Simulation summary

HISS predicts that interstitial O near the interface of amorphous SiO₂ on amorphous InGaZnO₄ (model 2) (1.1 Å deep in the a-SiO₂ layer measured from interface 2, with bonds to 1 In and 1 O when charged +1, and to 3 In when charged -2) (remark: one site in one model; includes a wider rearrangement of the stack; the defect moves or rebonds away from this site; the same calculation in HSE06 missed its lab check) has a (0/-2) charge transition level above the VBM of amorphous InGaZnO₄ of 2.12 eV.
TASK gives Al_Ga near the a-Al₂O₃/a-InGaZnO₄ interface (distance to interface 1 = 2.2 Å, in a-InGaZnO₄, O coordination number 5) (remark: one site in one model; includes a wider rearrangement of the stack; involves a charge at which the stack's own anions bond to each other; the same calculation in HSE06 missed its lab check) a (+2/0) charge transition level above the VBM of amorphous InGaZnO₄ of 0.34 eV.